Simulation summary

Formula & Symmetry & Theory & Remark & ΔH$_f$ [eV per atom] \\
\hline
GaAlNSb & P3m1 & DFT-r2SCAN & - & -0.37 \\
CaCu$_2$As$_2$ & I4/mmm & MS-B86bl & doubtful: it includes the strain energy of another functional's geometry & -0.50 \\
SrLaAg$_2$Si$_2$ & P$\bar{3}$m1 & DFT-HSE06 & - & -0.47 \\
LiBaSrCuO$_4$ & Pmmm & SevenNet-l3i5 (machine-learned potential) & - & -1.87 \\
Rb6OTe2 & Fm-3m & MS0 & - & -1.10 \\
TaAu & Pmmn & rMS-RPBEl & - & -0.16 \\
pseudocubic Si3P4 & P-43m & DFT-r2SCAN & - & -0.14 \\
WTaAl$_2$ & Cmmm & DFT-PBEsol & - & -0.06 \\